Computed values

TeSe2 in #166 by DFT (LDA) (remark: doubtful: the gap is so narrow that the bands may be crossed or inverted) → computed smallest direct gap 0.185 eV
LaNi2SbC in #63 by DFT-HSE06 → computed bandgap 0.00 eV
SnGe4C7 in #156 by r²SCAN+SOC → density of states within about 0.4 eV of the Fermi energy 0.164 states/eV per atom
BaCdPt2Al in #119, fixed BaCdPt2In cell by DFT-HSE06 → lowest zone-center optical phonon frequency (negative if imaginary) 50.41 1/cm
KCaI2Br in #1 by DFT-r2SCAN → heat of formation -2.05 eV atom⁻¹
YGeS in P4/nmm by rMS-RPBEl → density of states within about 0.2 eV of the Fermi energy 0.306 states/eV per atom
Hf4GaPb in #97 by DFT-HSE06 → heat of formation -0.27 eV atom⁻¹
SrAgBi in #109, 2 GPa by DFT-r2SCAN (remark: without LO-TO splitting) → highest-frequency Γ mode without LO–TO splitting 160 1/cm
Al2AsSb in #115 by SCAN → heat of formation -0.37 eV atom⁻¹
BaSrCuAs2 in #36 by DFT-r2SCAN (remark: doubtful: it relaxed to a cell whose proportions differ from the given one's by over 8%) → density of states within about 0.2 eV of the Fermi energy 0.593 states/eV per atom
MgCoGa in #107 by SevenNet-0 (machine-learned potential) (remark: doubtful: it relaxed to a cell whose proportions differ from the given one's by over 8%) → K_0 90 GPa
VNi in #123 by DFT-HSE06 → density of states within about 0.2 eV of the Fermi energy 0.605 states/eV per atom, mean magnitude of the group velocity on the Fermi surface 5.053 10⁵ m/s, G_VRH 95.79 GPa, isotropic Young's modulus in the Voigt–Reuss–Hill (VRH) scheme 252.1 GPa, elastic stiffness coefficient c11 451.6 GPa, elastic stiffness coefficient c12 75.53 GPa